Sr2Au3Al6 (P-62m), (10-10) surface, 13.7 Å film / HSE06 (remark: doubtful) / density of states N(E) averaged over approximately E_F ± 0.2 eV 0.359 states/eV per atom